DFT results

Task: estimate the r²SCAN result for Ni2PdCd4 in I4/mmm, No. 139.
Answer: DOS near E_F (about ±0.4 eV) 0.421 states/eV per atom

Q: What does r²SCAN+SOC give for Sn substituting for Hf in Ti3Hf2C2N3 in R-3m (1 in 8)?
A: The DOS near E_F (about ±0.4 eV) is 0.330 states/eV per atom.

Task: estimate the HSE06 result for titanium-site vanadium (12-fold site) in Ti3B2 in P4/mbm, No. 127 (substituted fraction x = 1/18).
Answer: DOS near E_F (about ±0.4 eV) 0.706 states/eV per atom

Q: What does PBEsol give for In substituting for Ga (site 2 of 3) in Sr2AgGa4Ge3 in C222 (1 in 12)?
A: The DOS near E_F (about ±0.4 eV) is 0.319 states/eV per atom.

Task: estimate the TASK result for Pt_Co (site 2 of 3) in Co3Cu4Al in P3m1, No. 156 (8.33% Pt substitution).
Answer: DOS near E_F (about ±0.4 eV) 0.508 states/eV per atom, spin polarization near E_F -52.90 %, cell spin magnetic moment 21.11 μ_B and largest local magnetic moment (spin contribution) 1.969 μ_B

Q: What does rev-vdW-DF2 give for Cd_Al in B2 CoAl in Pm-3m, No. 221 (substituted fraction x = 1/16)?
A: The DOS near E_F (about ±0.4 eV) is 0.470 states/eV per atom.

Q: What does HSE06 give for a neutral Ta vacancy (site 5 of 7) in Ta13Nb3 in Amm2 (32-atom cell) (remark: doubtful)?
A: The DOS near E_F (about ±0.4 eV) is 0.960 states/eV per atom.

Task: estimate the HSE06 result for Mn_Fe (12-fold site) in Fe5GaP in P4/mmm, No. 123 (substituted fraction x = 1/20).
Answer: DOS near E_F (about ±0.4 eV) 0.349 states/eV per atom, spin polarization near E_F -17.56 %, cell spin magnetic moment 59.69 μ_B and largest local magnetic moment (spin contribution) 3.853 μ_B